Calculated properties

transition-state theory on optB88-vdW//r2SCAN+rVV10 predicts that the reaction N-H* + Hf(NMe2)4 → N-Hf(NMe2)3* + HNMe2 (Hf(NMe2)4 = tetrakis(dimethylamido)hafnium) at a full inhibitor layer of butanoic acid (bound by nPrCOOH + NH2* → C4H7O2* + NH3; 4.3 per nm²), less one molecule per cell, on amorphous Si$_{3}$N$_{4}$ with 4.3 NH$_{2}$ and 4.3 NH per 100 Å² of surface (at a gas pressure of 10 Pa, in a 1.16 nm² simulation cell) (remark: not checked against measurements; an unconfirmed saddle; its edge-sharing tetrahedra may be unusually reactive; one patch of a glass that a learned potential made; the slab has a lower form; with estimated vibrations) has an E$_{a}$(from adsorbed state, 250 °C) in the Arrhenius rate law of 2.00 eV, a log k (base 10, k in s⁻¹) for the surface reaction from the adsorbed state at 250 °C of -10.7, a decadic logarithm of the reverse reaction rate constant, k in s⁻¹, at 250 °C of 13.0 and a log10 of the reaction probability at 250 °C of -21.5.
transition-state theory on HSE06-D3(BJ)//r2SCAN+rVV10 predicts that the reaction O-[C5H13O2Si]* + MoF6 → O-MoF5* + [C5H13O2Si]F at a full inhibitor layer of trimethoxy(propyl)silane (bound by Si(nPr)(OMe)3 + H* → SiC5H13O2* + CH4O; 2.8 per nm²) on OH-terminated amorphous SiO$_{2}$ (4.1 OH nm⁻²) (at a gas pressure of 10 Pa, in a 1.45 nm² simulation cell) (remark: not checked against measurements; an unconfirmed saddle; one patch of a glass that a learned potential made; the slab has a lower form; with estimated vibrations) has an E$_{a}$(from adsorbed state, 400 °C) in the Arrhenius rate law of 1.68 eV, a log k (base 10, k in s⁻¹) for the surface reaction from the adsorbed state at 400 °C of -0.2, a decadic logarithm of the reverse reaction rate constant, k in s⁻¹, at 400 °C of 2.4 and a log10 of the reaction probability at 400 °C of -14.6.
transition-state theory on ωB97M-V//r2SCAN+rVV10 predicts that the reaction C5H7O2* + H2O → Hacac + OH* at a full inhibitor layer of acetylacetone (enol) (bound by Hacac + OH* → C5H7O2* + H2O; 3.1 per nm²) on OH-terminated amorphous Ta$_{2}$O$_{5}$ (4.7 OH nm⁻²) (at a gas pressure of 10 Pa, in a 1.27 nm² simulation cell) (remark: r2SCAN+rVV10 missed its lab check on layers' densities and losses; one patch of a glass that a learned potential made; the slab has a lower form; the top comes before the co-reactant splits; with estimated vibrations) has an E$_{a}$(from adsorbed state, 250 °C) in the Arrhenius rate law of 0.50 eV, a log k (base 10, k in s⁻¹) for the surface reaction from the adsorbed state at 250 °C of 7.2, a decadic logarithm of the reverse reaction rate constant, k in s⁻¹, at 250 °C of 9.2 and a log10 of the reaction probability at 250 °C of -8.5.
transition-state theory on optB88-vdW//r2SCAN+rVV10 predicts that the reaction OctPO3H2 → C8H18O3P* + H* (by O-H scission; OctPO3H2 = octylphosphonic acid) on bare tungsten(110) (at a gas pressure of 10 Pa, in a 1.48 nm² simulation cell) (remark: r2SCAN+rVV10 missed its lab check on sticking probabilities; crowded by its periodic images) has an E$_{a}$(from adsorbed state, 250 °C) in the Arrhenius rate law of 0.14 eV, a log k (base 10, k in s⁻¹) for the surface reaction from the adsorbed state at 250 °C of 12.0, a decadic logarithm of the reverse reaction rate constant, k in s⁻¹, at 250 °C of -3.3 and a log10 of the reaction probability at 250 °C of 0.0.
transition-state theory on rev-vdW-DF2//r2SCAN+rVV10 gives the reaction Mo(NtBu)2(NMe2)2 → Mo(NtBu)2(NMe2)* + NMe2* (Mo(NtBu)2(NMe2)2 = bis(tert-butylimido)bis(dimethylamido)molybdenum) at a full inhibitor layer of 3-hexyne (bound by hexyne → C6H9* + ½ H2; 2.8 per nm²), less one molecule per cell, on pristine (100) surface of TiN (at a gas pressure of 10 Pa, in a 1.78 nm² simulation cell) (remark: not checked against measurements; from a constrained structure, not a true saddle; with estimated vibrations) an E$_{a}$(from adsorbed state, 250 °C) in the Arrhenius rate law of 1.56 eV, a log k (base 10, k in s⁻¹) for the surface reaction from the adsorbed state at 250 °C of -6.5 and a log10 of the forward rate per site in s⁻¹ at 250 °C, ignoring the reverse reaction of -14.5.
transition-state theory on optB88-vdW//r2SCAN+rVV10 predicts that the reaction [C6H6N]* + HfCl4 → Cl* + [C6H6N]HfCl3 at a full inhibitor layer of aniline (bound by aniline → C6H6N* + H*; 4.5 per nm²) on bare TiSi$_{2}$ (C54) (001) (at a gas pressure of 10 Pa, in a 1.57 nm² simulation cell) (remark: not checked against measurements; from a constrained structure, not a true saddle; the slab has a lower form; with estimated vibrations) has an E$_{a}$(from adsorbed state, 250 °C) in the Arrhenius rate law of 1.69 eV, a log k (base 10, k in s⁻¹) for the surface reaction from the adsorbed state at 250 °C of -3.1 and a log10 of the reaction probability at 250 °C of -17.1.
transition-state theory on r2SCAN+rVV10 predicts that the reaction Mo(NMe2)3* + H2 → MoH(NMe2)2* + HNMe2 on amorphous Al2O3 with 7.2 OH per nm², carrying the product of O-H* + Mo(NMe2)4 → O-Mo(NMe2)3* + HNMe2 (1.11 nm² cell, gas at 10 Pa) (remark: not checked against measurements; a spin crossing wasn't calculated; a structure isn't fully relaxed; its electronic state is in doubt; one patch of a glass that a learned potential made; the path was followed in a higher electronic state; the precursor's own reaction is doubtful; the slab has a lower form) has an E$_{a}$(from adsorbed state, 250 °C) in the Arrhenius rate law of 0.57 eV, a log10 A (s⁻¹), reaction from the adsorbed state, 250 °C of 11.5 and a log k (base 10, k in s⁻¹) for the surface reaction from the adsorbed state at 250 °C of 6.0.
transition-state theory on optB88-vdW//r2SCAN+rVV10 gives the reaction HfI4 → HfI4* (between the inhibitors) at a full inhibitor layer of 3-hexyne (bound by hexyne → C6H9* + ½ H2; 3.2 per nm²), less one molecule per cell, on bare ruthenium(0001) (at a gas pressure of 10 Pa, in a 1.57 nm² simulation cell) (remark: not checked against measurements; from a constrained structure, not a true saddle; the inhibitors move aside, over an unknown barrier; the top may be a constrained point on the way into the layer; with estimated vibrations) an E$_{a}$(from adsorbed state, 250 °C) in the Arrhenius rate law of 0.51 eV, a log k (base 10, k in s⁻¹) for the surface reaction from the adsorbed state at 250 °C of 8.5, a decadic logarithm of the reverse reaction rate constant, k in s⁻¹, at 250 °C of -9.9 and a log10 of the reaction probability at 250 °C of -4.0.
transition-state theory on HSE06-D3(BJ)//r2SCAN+rVV10 gives the reaction OH* + H2 → H* + H2O on amorphous WO3 with 4.1 OH per nm² (a model of tungsten's native oxide) (1.46 nm² cell, gas at 10 Pa) (remark: r2SCAN+rVV10 missed its lab check on barriers; an upper limit; from a constrained structure, not a true saddle; one patch of a glass that a learned potential made; with estimated vibrations) an E$_{a}$(from adsorbed state, 250 °C) in the Arrhenius rate law of 1.62 eV, a log k (base 10, k in s⁻¹) for the surface reaction from the adsorbed state at 250 °C of -3.4 and a log10 of the reaction probability at 250 °C of -16.4.
transition-state theory on r2SCAN+rVV10 gives the reaction Mo(CO)6 → Mo(CO)5* + CO* at a full inhibitor layer of bis(dimethylamino)dimethylsilane (bound by SiMe2(NMe2)2 → SiC6H17N2* + ½ H2; 2.0 per nm²) on bare Mo(110) (1.54 nm² cell, gas at 10 Pa) (remark: not checked against measurements; from a constrained structure, not a true saddle; the inhibitors move aside, over an unknown barrier; the top may be a constrained point on the way into the layer; with estimated vibrations) an E$_{a}$(from adsorbed state, 250 °C) in the Arrhenius rate law of 0.73 eV, a log10 A (s⁻¹), reaction from the adsorbed state, 250 °C of 10.8, a log k (base 10, k in s⁻¹) for the surface reaction from the adsorbed state at 250 °C of 3.8, a decadic logarithm of the reverse reaction rate constant, k in s⁻¹, at 250 °C of -21.5 and a log10 of the reaction probability at 250 °C of -8.8.
transition-state theory on HSE06-D3(BJ)//r2SCAN+rVV10 predicts that the reaction [C6H5N]H* + HfCp2Me2 → [C6H5N]Hf(C5H5)2Me* + CH4 (HfCp2Me2 = bis(cyclopentadienyl)dimethylhafnium) at a full inhibitor layer of aniline (bound by aniline + OH* → C6H6N* + H2O; 4.2 per nm²), less one molecule per cell, on amorphous HfO2 with 6.7 OH per nm² (1.19 nm² cell, gas at 10 Pa) (remark: not checked against measurements; one patch of a glass that a learned potential made; with estimated vibrations) has an E$_{a}$(from adsorbed state, 250 °C) in the Arrhenius rate law of 1.78 eV, a log k (base 10, k in s⁻¹) for the surface reaction from the adsorbed state at 250 °C of -6.3, a decadic logarithm of the reverse reaction rate constant, k in s⁻¹, at 250 °C of 1.2 and a log10 of the reaction probability at 250 °C of -17.0.
transition-state theory on optB88-vdW//r2SCAN+rVV10 gives the reaction MoCl5 → MoCl4* + Cl* at a full inhibitor layer of 3-hexyne (bound by hexyne → C6H9* + ½ H2; 3.4 per nm²) on bare cobalt(0001) (at a gas pressure of 10 Pa, in a 1.47 nm² simulation cell) (remark: not checked against measurements; each molecule is taken to wait as the bound ion; from a constrained structure, not a true saddle; the adsorbed precursor is ionized, so this holds only at about one per cell; with estimated vibrations) an E$_{a}$(from adsorbed state, 400 °C) in the Arrhenius rate law of 0.50 eV, a log k (base 10, k in s⁻¹) for the surface reaction from the adsorbed state at 400 °C of 8.4 and a log10 of the forward rate per site in s⁻¹ at 400 °C, ignoring the reverse reaction of 4.1.